DFT results

Ge(100)-(2×1), with one OH and one H on each dimer, and every OH on the same side of the row, after replacing 3.1 OH per nm² by Cl, 1.28 nm² cell | HSE06//r2SCAN+rVV10 (remark: r2SCAN+rVV10 missed its lab check on level shifts) | shift of the vacuum level from the unmodified surface (against the potential deep in the slab) 0.87 eV
4H-SiC, Mg–vacancy defect pair (Mg_Si–V_Si), on a hexagonal Si lattice site and a quasi-cubic Si lattice site, respectively, total spin moment 2 μB in the -2 charge state and 3 μB in the -3 charge state | HISS (remark: the same atoms are lower as another defect; the spin is unsure; may be a broken-symmetry spin state; the pair isn't bound at some charges) | mass-weighted displacement ΔQ between the charge states (-2/-3) 0.74 amu^½ Å | largest displacement of an atom between the charge states (-2/-3) 0.08 Å
amorphous In-Ga-Zn oxide (In:Ga:Zn = 1:3:2), O atom (bonded to 1 In, 1 Ga and 2 Zn at 1.90 to 2.15 Å), defect-free, quenched sample 6 | LAK on r2SCAN geometries (remark: such values missed their lab check; a learned potential made the glass) | quadrupole coupling C_Q of ¹⁷O 3.07 MHz
single Ni atom adsorbed at the B step edge (triangular microfacet) of Ir(111) | transition-state theory on PBEsol with r2SCAN+rVV10's prefactor (remark: the same calculation in r2SCAN+rVV10 missed its lab check on barriers; the prefactor is assumed, and may be tenfold off) | rate per path of descending the step by exchange (25 °C) 9.5e-05 s⁻¹ | rate per path of descending the step by exchange (100 °C) 0.19 s⁻¹ | rate per path of descending the step by exchange (250 °C) 1200 s⁻¹ | rate per path of descending the step by exchange (400 °C) 140000 s⁻¹
amorphous In-Ga-Zn oxide (In:Ga:Zn = 3:1:2), O atom (bonded to 1 Ga and 2 Zn; 3.64 Å from the defect) at interstitial H (charge -1; as a hydroxyl; nearest metals Ga at 2.6 Å, In at 2.7 Å, In at 2.7 Å, Zn at 2.8 Å and Zn at 2.8 Å) | r2SCAN meta-GGA (remark: not checked against measurements; a learned potential made the glass; metals trap two of the electrons, and in HSE06 such forms are almost never as stable as charge +1; includes a lasting rearrangement of the glass; without the cell's charged background, about 0.2 eV higher per unit of positive charge; with the core hole its sign may differ) | initial-state O 1s binding-energy shift (relative to its element's mean in the defect-free film) -0.04 eV | initial-state O 1s binding-energy shift (relative to the same atom without the defect) 0.22 eV
zinc-blende InP, Be–O defect pair (Be_In–O_P), charge +2, Cs symmetry, atom: the defect's O, with 1 Be and 1 P as neighbours | r2SCAN meta-GGA | single-atom (Einstein) wavenumber (stiffest axis, with all other atoms held) 845 cm-1 | single-atom (Einstein) wavenumber (middle axis, with all other atoms held) 364 cm-1 | single-atom (Einstein) wavenumber (softest axis, with all other atoms held) 190 cm-1
wurtzite GaN, Ca–Ge defect pair (Ca_Ga–Ge_Ga), minimum-energy configuration at every charge state | DD-r2SCAN (remark: not checked against measurements) | relaxation volume (charge 0) 9.7 Å³ | slope of the formation energy with tensile biaxial strain in the (001) plane (charge 0) -214 meV/% | slope of the formation energy with tensile strain under uniaxial stress along [100] (charge 0) -72 meV/%
bulk diffusion of zinc in bcc molybdenum | DFT (PBEsol) (remark: the same calculation in r2SCAN missed its lab check) | energy of the substitutional Zn above the most stable state of Zn there 0.00 eV | energy of the pair of substitutional Zn and a vacancy on Mo sites above the most stable state of Zn there 2.82 eV
unmodified nickel (111), ordered monolayer of the phosphonic acid C18H39O3P (R-PO(OH)2 → RPO3* + H2, R = octadecyl), 3.85 molecules/nm², 1 per cell | rev-vdW-DF2 (remark: this kind of calculation missed its lab check; such tilts were far too large) | tilt of the tails from the surface normal 46 degrees
polar orthorhombic (Pca21) Hf0.5Zr0.5O2 with Sc on 12.5% of the cation sites and compensating vacancies on 3.12% of the O sites, (111) film, biaxial strain ε = 0%, one Hf14Zr14Sc4O62 quasirandom cell, lowest-lying unconstrained +P to −P path found, 32 f.u. | r2SCAN+rVV10 | volume per cation site (at the transition state) 33.29 Å³ | calculated band gap (at the transition state) 4.27 eV
amorphous In-Ga oxide (In:Ga = 2:1), In atom (with a share of the trapped electrons; neighbours O at 2.20, 2.22, 2.27, 2.30 and 2.44 Å; nearest metal Ga at 2.93 Å; 2.07 Å from the defect) at an O vacancy (charge 0; the missing O was bonded to 1 In and 2 Ga; nearest metals Ga at 1.5 Å, In at 2.1 Å, Ga at 2.1 Å, In at 3.0 Å and In at 3.5 Å) | r2SCAN ΔSCF (remark: not checked against measurements; a learned potential made the glass) | core-level In 3d binding-energy shift (relative to its element's mean in the defect-free film) 0.08 eV
polar orthorhombic (Pca21) Hf0.75Zr0.25O2 with Ga on 12.5% of the cation sites and compensating vacancies on 3.12% of the O sites, zero stress, one Hf21Zr7Ga4O62 special quasirandom structure (SQS) | r2SCAN+rVV10 (remark: not checked against measurements) | Hill bulk modulus 193 GPa | Hill shear modulus 88 GPa
hydroxylated (101) surface of α-cristobalite SiO2, 4.9 OH nm⁻², all single silanols, reaction O-H* + O-ZrCl3* → (O)2ZrCl2* + HCl (later ligand exchange; following O-H* + ZrCl4 → O-ZrCl3* + HCl; the grafted Zr is bonded to one O and one OH of the surface), surface cell area 1.63 nm² | r2SCAN+rVV10 | length of the new Zr-O bond in the product 1.93 Å
monoclinic HfO2, vacancy–vacancy defect pair (V_Hf–V_O), O site with Hf coordination number 3 and average bond distance 2.08 Å, supercell moment 1 μB for charge +1, 0 μB for charge 0 | HISS (remark: the host also self-traps holes; such values missed their lab check) | vertical emission energy if radiative (hole capture at charge 0) 0.19 eV | vertical photoionization energy (hole release from charge +1) 3.69 eV
CHOH* on dmpd-precovered Ru(0001) (1.3 dmpd/nm²), 1.59 nm² cell, dmpd: 2,4-dimethylpentadienyl | optB88-vdW//rev-vdW-DF2 (remark: the same calculation in rev-vdW-DF2 missed its lab check on clean surfaces; an adsorbed state may be short-lived; the clean surface's cell may differ in width) | change in adsorption energy from the clean surface (positive if weaker) 0.17 eV
Ge4 S3 Se1 (P-1), Cr interstitial, chemically ordered alloy | HSE06 hybrid DFT (remark: this charge state isn't settled) | distance from the Cr atom to its nearest neighbour, S (charge -1) 2.28 Å